{"formula": "NbCo3NiAg", "sg": "R3m", "case": "at a pressure of 6 GPa", "xc": "OFR2", "magnetic moment [μB/atom]": 0.49}
{"formula": "Au2CuIn", "sg": "I4/mmm", "xc": "rSCAN", "density of states within about 0.2 eV of the Fermi level [states/eV per atom]": 0.264, "mean Fermi velocity [10⁵ m/s]": 13.94}